Calculated properties

diamond cubic Si (Fd-3m), Zn on Si's site, charge -1, spin 1/2, about Cs symmetry, nucleus: Si with 3 Si at 2.34 to 2.35 Å and 1 Zn at 2.50 Å, with the most spin by DD-PBE0 on HSE06 geometries (remark: the isotropic part lacks core polarization) -> isotropic ²⁹Si hyperfine coupling a -107 MHz, axial ²⁹Si hyperfine coupling b (A∥ = a + 2b) -33.7 MHz